Q: What does B3LYP give for B20 manganese silicide?
A: The spin moment of Mn is 3.16 μB.
As measured, it has an ordered moment of 0.4 μB (cubic B20, for Mn, helimagnetic ordered state).

Task: estimate the PBEsol result for antifluorite disodium oxide.
Answer: theoretical least direct gap 1.97 eV

Task: estimate the MS2 result for the lithium tin arsenide LiSn$_{2}$As$_{2}$ (space group R$\bar{3}$m).
Answer: longitudinal speed of sound 3.40 km/s, transverse speed of sound 1.90 km/s and Debye temperature 215 K

Task: estimate the r2SCAN+D3 result for chalcopyrite FeAgSe$_{2}$ (space group I$\bar{4}$2d).
Answer: energy of formation -0.31 eV per atom